{"formula": "the reaction SiBr3I* → SiBr2I* + Br* on Si-terminated tetragonal MoSi2(112)", "xc": "harmonic transition-state theory on RPBE//rev-vdW-DF2", "remark": "an adsorbate has partly split; the reactant is unbound in this method, so this means little", "log10 of the forward rate constant in s⁻¹ (200 °C)": 12.5, "log10 of the forward rate constant in s⁻¹ (300 °C)": 12.4, "log10 of the forward rate constant in s⁻¹ (400 °C)": 12.4}
{"formula": "Ru", "sg": "No. 194", "case": "H in an interstitial position (H_i), most stable site, H next to 6 Ru", "xc": "DFT-r2SCAN", "remark": "rough, from a coarse k-mesh", "relaxation volume [Å³]": 2.2}